Ca3Nb2O8 (C2/m) by r2SCAN → ⟨d⟩ from the Ca site to its 6 NNs 2.359 Å
LuTeF (R-3m, rhombohedral) by DSH → calculated lowest direct band-gap energy E_dir 2.015 eV
CdGaAsS (R3m, rhombohedral) by DD-RSH-CAM → calculated band gap 1.54 eV
Cs4Pt2S2TeSe (Cm, monoclinic) by r2SCAN+D3(BJ)-ATM → average ε∞ 5.545, directionally averaged long-wavelength refractive index 2.355
alpha-SnS, at 2 GPa by HSEsol → calculated band gap 1.02 eV [experiment: SnS (herzenbergite, Pnma) at ambient pressure: band gap = 1.1 eV (indirect)]
Ca3N2 (P-3m1) by LDA → calculated lowest direct band-gap energy E_dir 2.111 eV [experiment: Ca3N2 (α, anti-bixbyite, Ia-3): band gap = 1.55 eV]
LiGaSTe (I212121) by MS-PBEl → cell volume per atom 25.1 Å³/atom
Y3AsBi2 (P-3m1, trigonal) by HSE06 (remark: without LO-TO splitting) → top zone-centre optical mode 189 cm-1
CaAg5Ga (I-4m2, tetragonal) by PBEsol → lowest zone-center optical phonon frequency (negative if imaginary) 42.35 cm-1, ab-plane electron-phonon resistivity at 300 K 17.45 micro-ohm cm, phonon-induced electrical resistivity in the c direction at 300 K 19.39 micro-ohm cm, electron-phonon coupling constant λ 0.447, electron mean free path at 300 K 8.525 nm
BaSrZn2SiGa (P3m1, trigonal) by r2SCAN → cell volume per atom 26.2 Å³/atom
Cu2InN (R-3m, rhombohedral) by HSE03 → cell volume per atom 13.9 Å³/atom
ScZrSnN (P-3m1) by PET-OMAD-S (machine-learned potential) → G_VRH 66.55 GPa, E_VRH 168.9 GPa, C11 204.2 GPa, C12 77.44 GPa, C13 80.90 GPa, C33 208.2 GPa
K2PtS2 (Cmc21), at 1 GPa by DD-r2SCANH → calculated lowest direct band-gap energy E_dir 3.478 eV
W5Mo (P4/mmm, tetragonal) by BLYP → cell volume per atom 16.7 Å³/atom
Ge2PtSe5S (Cm) by r2SCAN+rVV10 → average nearest-neighbor distance around S (CN = 3) 2.406 Å, average nearest-neighbor distance around Se (CN = 3) 2.536 Å
CaYZn2Ga4 (Amm2, orthorhombic) by r2SCAN+SOC → cell volume per atom 18.9 Å³/atom